[DFT-r2SCAN] In2CaBa2Sb4(010) (C2/m), 10.2 Å slab: electron work function = 3.72 eV
[DFT-PBEsol] Pt7Ti(100) (I4/mmm), 7.8 Å slab: electron work function = 5.35 eV
[HISS] Ti5Zn4Al (P4/mmm), (110) surface, 7.9 Å film (remark: doubtful): electron work function = 3.80 eV
[DFT-PBEsol] AgAu3Sc2, (110) film, around 12 angstroms thick, outermost silver swapped out for lithium: electron work function = 4.14 eV
[DFT-PBEsol] Ni2PtRu(100) (I-4m2), 7.3 Å slab: electron work function = 5.27 eV
[AM05] Rh2V, (100) film, film thickness ~10 Å: electron work function = 4.14 eV
[DFT (LDA)] VTiSi4(001) (C2/m), 14.2 Å slab: electron work function = 4.54 eV
[DFT-HSE06] zirconium monosulfide (ZrS) (P4/nmm), (100) surface, 12.5 Å slab: electron work function = 3.18 eV
[r2SCAN+SOC] In2Au4MgCa(11-20) (R-3m), 11.9 Å slab: electron work function = 4.08 eV
[DFT-r2SCAN] Pd8Ta(100) (I4/mmm), 12.4 Å slab: electron work function = 4.67 eV
[DFT-PBEsol] GaZnIr2(110) (P4/mmm), 8.5 Å slab: electron work function = 5.12 eV
[DFT-r2SCAN] Cu2Pd5Hf(100) (I4/mmm), 10.0 Å slab: electron work function = 4.52 eV
[DFT-HSE06] ScY4Sb5(100) (I4/m), 14.4 Å slab: electron work function = 4.12 eV
[DFT-r2SCAN] ScTeI, Bi_{Te} in a sheet, 1/12 substitution: electron work function = 5.40 eV
[DFT-PBEsol] PdTl2 (I4/mcm), (101) surface, 8.7 Å film: electron work function = 4.05 eV
[r2SCAN+rVV10] Ti5TaCo4 (P4/mmm), (110) surface, 8.3 Å film (remark: doubtful): electron work function = 4.24 eV
[DFT-r2SCAN] Ca3Mg2Ga (Cmmm), (010) surface, 16.1 Å film: electron work function = 2.97 eV
[r2SCAN+D3(BJ)-ATM] AlTi2(10-10) (P-62m), 17.3 Å slab: electron work function = 3.40 eV
[TM] La5As4S (I4/mmm), (110) surface, 9.1 Å film: electron work function = 3.08 eV
[DFT-r2SCAN] Sn2Ti(010) (Fddd), 7.3 Å slab: electron work function = 4.12 eV
[DFT-PBEsol] PtIrGe2(001) (P2_1/m), 18.6 Å slab: electron work function = 4.58 eV
[MVS] Mg2Pd4Sn3, (001) film, about 9 Å thick ({0001} on the underlying hexagonal axes): electron work function = 4.82 eV
[WC] NiPt3W(110) (C2/c), 8.4 Å slab: electron work function = 4.84 eV
[DFT (LDA)] PtTaTe5 (Cmcm), sheet, 2-layer-thick film: electron work function = 4.92 eV